Simulation summary

According to LDA, HfO2 in the centrosymmetric, antipolar orthorhombic Pbca structure (in-plane cell vectors of the polar phase's (001) plane scaled by -1% biaxial strain, own orientation of lowest energy) (remark: not checked against measurements) has a shortest edge of the pseudocubic cell of 4.928 Å, a middle edge of the pseudocubic cell of 5.026 Å and a longest edge of the pseudocubic cell of 5.131 Å. At the r2SCAN level, monoclinic (P21/c) ZrO2 with Sc on 18.8% of the cation sites and compensating vacancies on 4.69% of the O sites (stress-free, one quasi-random Zr26Sc6O61 cell) (remark: not checked against measurements) shows a shortest edge of the pseudocubic cell of 5.170 Å, a middle edge of the pseudocubic cell of 5.194 Å and a longest edge of the pseudocubic cell of 5.308 Å. According to LDA, Y-substituted m-phase Hf0.5Zr0.5O2 (P21/c) with an Y cation fraction of 6.25% and a compensating O-vacancy fraction of 1.56% (on a (001) polar-phase template at -3% epitaxial strain, in its own energetically favored orientation, one Hf15Zr15Y2O63 quasirandom configuration) (remark: not checked against measurements) has a shortest edge of the pseudocubic cell of 4.862 Å, a middle edge of the pseudocubic cell of 5.051 Å and a longest edge of the pseudocubic cell of 5.382 Å. According to HSE06, Ca-substituted m-phase Hf0.25Zr0.75O2 (P21/c) with a Ca cation fraction of 3.12% and a compensating O-vacancy fraction of 1.56% (stress-free, Zr24Hf7CaO63 SQS supercell, one configuration) (remark: not checked against measurements) has a shortest edge of the pseudocubic cell of 5.154 Å, a middle edge of the pseudocubic cell of 5.198 Å and a longest edge of the pseudocubic cell of 5.325 Å. According to LDA, V-doped monoclinic ZrO2 (P21/c) with 12.5% of cation sites doped and charge-compensating cation vacancies on 3.12% of cation sites (stress-free, Zr27V4O64 SQS supercell, one configuration) (remark: not checked against measurements) has a shortest edge of the pseudocubic cell of 5.048 Å, a middle edge of the pseudocubic cell of 5.113 Å and a longest edge of the pseudocubic cell of 5.281 Å. At the HSE06 level, monoclinic (P21/c) HfO2 with Y on 12.5% of the cation sites and F on 6.25% of the anion sites (stress-free, one quasi-random Hf28Y4O60F4 cell) (remark: not checked against measurements) shows a shortest edge of the pseudocubic cell of 5.187 Å, a middle edge of the pseudocubic cell of 5.198 Å and a longest edge of the pseudocubic cell of 5.344 Å. At the PBEsol level, Sc-substituted m-phase HfO2 (P21/c) with a Sc cation fraction of 6.25% and a compensating O-vacancy fraction of 1.56% (on a (001) polar-phase template at 0% epitaxial strain, in its own energetically favored orientation, one Hf30Sc2O63 quasirandom configuration) (remark: not checked against measurements) shows a shortest edge of the pseudocubic cell of 5.017 Å, a middle edge of the pseudocubic cell of 5.221 Å and a longest edge of the pseudocubic cell of 5.262 Å. At the LDA level, antipolar orthorhombic (Pbca) ZrO2 with Sb on 6.25% of the cation sites and compensating vacancies on 1.56% of the O sites (stress-free, one quasi-random Zr30Sb2O63 cell) (remark: not checked against measurements) shows a shortest edge of the pseudocubic cell of 4.996 Å, a middle edge of the pseudocubic cell of 5.054 Å and a longest edge of the pseudocubic cell of 5.229 Å.